crystal  case  method  remark  core-level Pt 4f7/2 binding energy (from the Fermi level, calibrated to one measured line) [eV]  core-level Pt 4f7/2 binding-energy shift (relative to the substrate's own line) [eV]  initial-state part of the Pt 4f7/2 shift (relative to the substrate's own line) [eV]  final-state (screening) part of the Pt 4f7/2 shift (relative to the substrate's own line) [eV]
pristine platinum (111) substrate  surface Pt atom (bonded to 9 Pt, and to Si of the adsorbate; 0.2 Å above the adsorbate-free surface's top heavy atom) beside the adsorbed product of the step SiHMe3 → SiMe3* + H*, at a coverage of 0.94/nm²  r²SCAN ΔSCF on r²SCAN+rVV10 geometries  its lab check passed, but had no case like this; the program warned about the relaxation's electronic state; the product may have lower forms  71.39  0.33  -0.17  0.50